Simulation summary

a-InGaZnO4 at a low density of 5.24 g/cm³, Ga atom (bonded to 4 O; 3.67 Å from the defect) at interstitial H (charge +1; as a hydroxyl; nearest metals Ga at 2.4 Å, Zn at 2.4 Å, In at 3.1 Å, Ga at 3.3 Å and Ga at 3.3 Å) by r²SCAN (remark: not checked against measurements; a learned potential made the glass; without the cell's charged background, about 0.2 eV higher per unit of positive charge; with the core hole its sign may differ) -> initial-state Ga 1s core-level shift (CLS) from the mean Ga binding energy in the defect-free film -0.19 eV, initial-state ΔBE(Ga 1s) vs. the same atom without the defect 0.13 eV